Q: What does B3LYP-D4/C-PCM give for the second transition state in the aqueous cleavage of the Ga-O bond of Ga(OH)2(H2O)-OGa(OH)2(H2O) (a cluster model of Ga2O3) by NH2OH (by its O) (3 further explicit waters, etchant at 1 mol/L, a path on which the metal first binds the new group; at this point: Ga-O breaks)?
A: The interatomic distance r(Ga-O) for the bond to the departing group is 2.754 Å and the imaginary frequency magnitude is 102 cm^-1.